According to transition-state theory on ωB97M-V//r²SCAN+rVV10, the reaction O-H* + Ru(EtCp)2 → O-Ru(EtCp)* + EtCpH (Ru(EtCp)2 = bis(ethylcyclopentadienyl)ruthenium) at a full inhibitor layer of pivalic acid (bound by tBuCOOH + OH* → C5H9O2* + H2O; 2.8 per nm²) on amorphous SiO2 with 4.1×10¹⁴ OH/cm² (1.45 nm² cell, gas at 10 Pa) (remark: not checked against measurements; one patch of a glass that a learned potential made; the slab has a lower form; with estimated vibrations) has a log10 of the net rate per site in s⁻¹, ignoring competing reactions (150 °C) of -36.7, a log10 of the net rate per site in s⁻¹, ignoring competing reactions (250 °C) of -30.3 and a log10 of the net rate per site in s⁻¹, ignoring competing reactions (350 °C) of -26.0.
At the GGA-PBEsol level, tetragonal (P42/nmc) ZrO2 co-doped with 6.25 at.% Al and 6.25 at.% Ta (cation basis) (clamped to the polar phase's (001) plane at -2% biaxial strain, in its own lowest orientation, one quasi-random Zr28Al2Ta2O64 cell) (remark: the same calculation in r2SCAN+rVV10 missed its lab check; the tetragonal cell is distorted, and is tetragonal only on average) shows a mean static permittivity (at fixed strain) of 38.2, a static permittivity normal to the film (at fixed strain, with its fourfold axis in the film's plane) of 51.7, a lowest principal static permittivity (at fixed strain) of 20.1, a middle principal static permittivity (at fixed strain) of 42.3 and a highest principal static permittivity (at fixed strain) of 52.3.
According to scalar-relativistic CCSD(T), the Ag + Sn system (two neutral atoms in free space) (lowest electronic state found, classical scattering by the repulsive part of the potential, by centre-of-mass energy) (remark: not checked against measurements) has a momentum-transfer cross section (at 100 eV) of 5.38 Å² and a momentum-transfer cross section (at 300 eV) of 3.53 Å².
At the HSE06 on r²SCAN geometries level, an O atom (neighbours Ga at 1.92 Å (which has 4 O), Ga at 1.97 Å (4 O), In at 2.26 Å (4 O); 2.54 Å from the defect) at an O vacancy (charge +1; the missing O was bonded to 3 In and 1 Ga; nearest metals In at 1.9 Å, In at 2.1 Å, Ga at 2.4 Å, In at 2.6 Å and In at 3.8 Å) in non-crystalline In-Ga oxide of metal composition In:Ga = 1:1 (remark: a learned potential made the glass; this form is never the stable one in HSE06) shows a net s spin on the atom (in its PAW sphere) of 0.006 electrons and a net p spin on the atom (in its PAW sphere) of 0.052 electrons.
At the transition-state theory on r²SCAN+rVV10 level, the reaction [C2H5S]* + HfCl4 → Cl* + [C2H5S]HfCl3 at a full inhibitor layer of diethyl disulfide (bound by Et2S2 → 2 C2H5S*; 2.5 per nm²) on clean (0001) facet of Ru (1.57 nm² cell, gas at 10 Pa) (remark: not checked against measurements; no saddle was found; the products lie above the transition state; with estimated vibrations) shows a log10 of the net rate per site in s⁻¹, ignoring competing reactions (150 °C) of -9.1, a log10 of the net rate per site in s⁻¹, ignoring competing reactions (250 °C) of -6.2 and a log10 of the net rate per site in s⁻¹, ignoring competing reactions (350 °C) of -4.3.
According to GGA-PBEsol, Cl substituting for Al at the RuAl(110)/Ti-terminated TiN(111) coincidence interface (one solute atom per 1.64 nm², matched at 13:21 surface cells, rotated by 11.3°, TiN strained by 1.7% and -1.2%) (remark: the same calculation in r2SCAN missed its lab check; an idealized interface, with no sites tried inside the TiN; a lower, rearranged form isn't counted; the conductor would break within itself first) has a Rice-Wang change in the work of separation per solute atom (negative if embrittling) (solute on the TiN fracture surface) of -2.81 eV.
According to r²SCAN+rVV10, zinc- and niobium-codoped wurtzite GaN, with 16.7% and 8.33% of cation sites occupied, respectively (stress-free, one quasi-random Ga36Zn8Nb4N48 cell) (remark: not checked against measurements) has a longitudinal sound speed along c at open circuit of 7.58 km/s.
At the r²SCAN+rVV10 level, an unsupported (100) thin film of fluorite-structured CeO2 (Fm-3m) with 6 cation layers (with 1 H2O taken up on each face per 29 Å² cell) (remark: this method missed its lab check) shows a surface energy (mean of both faces, relative to the crystal and free H2O at 0 K) of 0.9 J/m2 and an energy change from the bare film (per H2O taken up, negative if favorable) of -1.814 eV.
At the RPBE on r²SCAN+rVV10 geometries level, (0001)-oriented wurtzite Al0.67Sc0.33N between short-circuited cobalt-terminated CoAl(001) electrodes (8 cation planes thick, ordered alloy with zigzag chains of the rarer cation, CsCl-type CoAl strained to fit the film, abrupt single-domain model) (remark: not checked against measurements; sensitive to spin) shows an out-of-plane electric field in the film (negative if it opposes the polarization) of -6.3 MV/cm.
At the r²SCAN+rVV10 level, the reaction Si-O + NH3 → Si-NH2 + H-O of one molecule with one Si-O bond in BPSG (Si28B6P4O75 model, Si:B:P = 14:3:2) (at one 1.61 Å bond picked as typical, with the attacked Si bonded to 4 O, and the leaving O to 2 Si at an angle of 139° to the bond) (remark: this method missed its lab check on reaction energies; the glass is a bond-switching model; other bonds change too) shows a free energy of reaction (each gas at 1 bar, 25 °C) of 1.25 eV, a free energy of reaction (each gas at 1 bar, 400 °C) of 1.88 eV and a free energy of reaction (each gas at 1 bar, 900 °C) of 2.68 eV.
According to r²SCAN ΔSCF on HSE06 geometries, an O atom (bonded to 3 Al at 1.74 to 1.85 Å; 2.4 Å from the defect's centre; 3.0 Å into the amorphous Al2O3 from the interface) at an O vacancy (charge 0; 1.9 Å into the amorphous Al2O3 from the interface) in a stack of amorphous HfO2/amorphous Al2O3 heterostructure (remark: atoms' shifts narrowly missed their lab check; one small model of the interface; the band offset between the layers probably has the wrong sign) has a core-level O 1s binding-energy shift (relative to the mean line inside the amorphous HfO2 without the defect) of 0.78 eV.
According to HSE, Zr-site Au in ordered Hf0.5Zr0.5O2 (Cmmm, orthorhombic) has a zero phonon line (hole capture at charge -2) of 2.81 eV, a relaxation energy (hole capture at charge -2) of 1.34 eV, a mean phonon energy (hole capture at charge -2) of 68 meV, a lower bound on the Huang Rhys factor (hole capture at charge -2) of 19.8, a classical barrier to nonradiative capture (hole capture at charge -2) of 0.40 eV and an emission peak if radiative (hole capture at charge -2) of 1.47 eV.